amorphous InGaZnO_x (In/Ga/Zn molar ratio 3/1/1), In atom (bonded to 6 O; 2.49 Å from the defect) at an O vacancy (charge +2; the missing O was bonded to 2 In and 1 Ga; nearest metals Ga at 1.8 Å, In at 2.0 Å, In at 2.5 Å, In at 3.4 Å and Zn at 3.5 Å)
functional: DFT (r2SCAN)
remark: not checked against measurements; a learned potential made the glass; includes a lasting rearrangement of the glass; without the cell's charged background, about 0.2 eV higher per unit of positive charge; with the core hole its sign may differ
initial-state In 1s binding energy relative to the average for indium in the defect-free film: 0.35 eV
ΔEB(In 1s, initial state) with respect to the same site in the defect-free cell: 0.04 eV

non-crystalline In-Ga oxide of metal composition In:Ga = 3:1, In atom (bonded to 5 O; 3.91 Å from the defect) at interstitial H (charge +1; as a hydroxyl; nearest metals In at 2.4 Å, In at 2.6 Å, In at 2.6 Å, In at 2.8 Å and In at 2.9 Å)
functional: DFT (r2SCAN)
remark: not checked against measurements; a learned potential made the glass; without the cell's charged background, about 0.2 eV higher per unit of positive charge; with the core hole its sign may differ
initial-state In 1s binding energy relative to the average for indium in the defect-free film: -0.25 eV
ΔEB(In 1s, initial state) with respect to the same site in the defect-free cell: 0.07 eV

non-crystalline InGaZnO4 formed by cooling at 270 kelvin per picosecond, In atom (bonded to 5 O; 3.75 Å from the defect) at an O vacancy with one H 4.6 Å away (charge +1; as H on metal; the missing O was bonded to 1 In and 3 Zn; the metals nearest to the vacant site are Zn at 1.9 Å, Zn at 2.3 Å, In at 2.6 Å, Zn at 2.9 Å and Ga at 3.2 Å)
functional: DFT (r2SCAN)
remark: not checked against measurements; a learned potential made the glass; includes a lasting rearrangement of the glass; without the cell's charged background, about 0.2 eV higher per unit of positive charge; with the core hole its sign may differ
initial-state In 1s binding energy relative to the average for indium in the defect-free film: 0.15 eV
ΔEB(In 1s, initial state) with respect to the same site in the defect-free cell: -0.42 eV

amorphous In-Zn oxide (In:Zn = 2:1), In atom (bonded to 5 O; 3.66 Å from the defect) at an O vacancy holding one H (charge +1; as H on metal; the missing O was bonded to 3 In and 1 Zn; nearest metals In at 2.3 Å, In at 2.4 Å, In at 2.4 Å, Zn at 2.7 Å and In at 2.9 Å)
functional: DFT (r2SCAN)
remark: not checked against measurements; a learned potential made the glass; the structure isn't a minimum in HSE06; includes a lasting rearrangement of the glass; without the cell's charged background, about 0.2 eV higher per unit of positive charge; with the core hole its sign may differ
initial-state In 1s binding energy relative to the average for indium in the defect-free film: -0.04 eV
ΔEB(In 1s, initial state) with respect to the same site in the defect-free cell: -0.53 eV

In2O3 in the amorphous phase, In atom (neighbours O at 2.05, 2.06, 2.19 and 2.45 Å; H at 1.83 Å; nearest metal In at 3.12 Å; 1.83 Å from the defect) at an O vacancy holding one H (charge +1; as H on metal; the missing O was bonded to 4 In; nearest metals In at 2.0 Å, In at 2.3 Å, In at 2.4 Å, In at 2.8 Å and In at 4.0 Å)
functional: DFT (r2SCAN)
remark: not checked against measurements; a learned potential made the glass; without the cell's charged background, about 0.2 eV higher per unit of positive charge; with the core hole its sign may differ
initial-state In 1s binding energy relative to the average for indium in the defect-free film: 0.85 eV
ΔEB(In 1s, initial state) with respect to the same site in the defect-free cell: 0.50 eV

amorphous InGaZnO_x (In/Ga/Zn molar ratio 2/1/3), In atom (bonded to 5 O; 2.80 Å from the defect) at an O vacancy holding two H (charge 0; as two H on metals; the missing O was bonded to 4 In; nearest metals In at 2.2 Å, In at 2.3 Å, In at 2.4 Å, In at 2.8 Å and Zn at 3.0 Å)
functional: DFT (r2SCAN)
remark: not checked against measurements; a learned potential made the glass; with the core hole its sign may differ
initial-state In 1s binding energy relative to the average for indium in the defect-free film: 0.33 eV
ΔEB(In 1s, initial state) with respect to the same site in the defect-free cell: 0.45 eV

amorphous InGaZnO_x (In/Ga/Zn molar ratio 3/2/1), In atom (neighbours O at 2.08, 2.12, 2.12, 2.23 and 2.31 Å; nearest metal Ga at 3.03 Å; 2.24 Å from the defect) at an O vacancy (charge +2; the missing O was bonded to 1 In, 1 Ga and 1 Zn; nearest metals In at 2.2 Å, Ga at 2.5 Å, Zn at 2.7 Å, Zn at 2.7 Å and In at 3.5 Å)
functional: DFT (r2SCAN)
remark: not checked against measurements; a learned potential made the glass; without the cell's charged background, about 0.2 eV higher per unit of positive charge; with the core hole its sign may differ
initial-state In 1s binding energy relative to the average for indium in the defect-free film: 0.83 eV
ΔEB(In 1s, initial state) with respect to the same site in the defect-free cell: 0.58 eV

non-crystalline In-Ga oxide of metal composition In:Ga = 1:1, In atom (neighbours O at 2.06, 2.09, 2.17, 2.17 and 2.23 Å; nearest metal In at 3.09 Å; 2.61 Å from the defect) at an O vacancy (charge +2; the missing O was bonded to 3 In and 1 Ga; nearest metals In at 2.4 Å, In at 2.4 Å, Ga at 2.5 Å, In at 2.6 Å and Ga at 3.1 Å)
functional: DFT (r2SCAN)
remark: not checked against measurements; a learned potential made the glass; includes a lasting rearrangement of the glass; without the cell's charged background, about 0.2 eV higher per unit of positive charge; with the core hole its sign may differ
initial-state In 1s binding energy relative to the average for indium in the defect-free film: 0.29 eV
ΔEB(In 1s, initial state) with respect to the same site in the defect-free cell: 0.42 eV

amorphous In-Zn oxide (In:Zn = 5:1), In atom (bonded to 6 O; 3.78 Å from the defect) at an O vacancy (charge 0; the missing O was bonded to 4 In; nearest metals In at 1.9 Å, In at 1.9 Å, In at 2.3 Å, In at 2.4 Å and In at 3.8 Å)
functional: DFT (r2SCAN)
remark: not checked against measurements; a learned potential made the glass; it may ionize in a larger cell; with the core hole its sign may differ
initial-state In 1s binding energy relative to the average for indium in the defect-free film: -0.37 eV
ΔEB(In 1s, initial state) with respect to the same site in the defect-free cell: 0.13 eV

amorphous In-Ga oxide (In:Ga = 1:2), In atom (bonded to 5 O and 1 H; to 6 O without the defect; 2.32 Å from the defect) at an O vacancy holding one H (charge +1; as H on metal; the missing O was bonded to 2 In and 1 Ga; nearest metals Ga at 1.7 Å, In at 2.1 Å, In at 2.3 Å, Ga at 3.4 Å and Ga at 3.5 Å)
functional: DFT (r2SCAN)
remark: not checked against measurements; a learned potential made the glass; without the cell's charged background, about 0.2 eV higher per unit of positive charge; with the core hole its sign may differ
initial-state In 1s binding energy relative to the average for indium in the defect-free film: 0.68 eV
ΔEB(In 1s, initial state) with respect to the same site in the defect-free cell: 0.86 eV

non-crystalline In-Ga oxide of metal composition In:Ga = 2:1, In atom (bonded to 5 O; to 6 O without the defect; 3.93 Å from the defect) at an O vacancy holding two H (charge 0; as two H on metals; the missing O was bonded to 2 In and 2 Ga; nearest metals In at 1.9 Å, Ga at 2.1 Å, In at 2.1 Å, Ga at 2.9 Å and Ga at 3.4 Å)
functional: DFT (r2SCAN)
remark: not checked against measurements; a learned potential made the glass; includes a lasting rearrangement of the glass; with the core hole its sign may differ
initial-state In 1s binding energy relative to the average for indium in the defect-free film: 0.10 eV
ΔEB(In 1s, initial state) with respect to the same site in the defect-free cell: 0.09 eV